Simulation summary

formula & symmetry & case & theory & volume [Å³ per atom] \\
\hline
Cd$_2$OS & P3m1 & - & LDA & 19.8 \\
AlBCu$_2$S$_4$ & I-4 & +0.8% (001) biaxial strain & PBEsol & 15.9 \\
BaGe$_6$Pt$_2$Sr & Amm2 & - & r2SCAN & 21.1 \\
TiGeSi2O8 & Immm & - & MACE-MPA-0 (machine-learned potential) & 9.1 \\
Zn$_2$NF (zinc nitride fluoride) & I4$_1$/amd & - & MS0 & 11.2 \\
Al$_4$Ni & R-3m & - & HSE06 & 14.7 \\
CuPt-ordered InAlP2 & R3m & at 6 GPa & BEEF-vdW & 21.9 \\
SrAu2AgZn2 & C2/m & - & r²SCAN+D3(BJ) & 20.1 \\